O vacancy close to the o-Hf0.5Zr0.5O2(100)/a-Al2O3 heterointerface, distance to interface 1 = 5.1 Å, in a-Al2O3, Al coordination number 3 by HSE06 hybrid DFT (remark: one site in one model; a metastable level; a nearby site is lower; a lower state of another sort isn't counted; a lower structure may be missing; this method missed its lab check; includes rebonding) -> unrelaxed +1 → +2 transition level above the valence band of orthorhombic Hf0.5Zr0.5O2 3.01 eV, relaxation energy after the vertical transition from charge +1 to +2 1.59 eV, configuration-coordinate difference ΔQ between the +2 and +1 charge states 9.3 amu^½ Å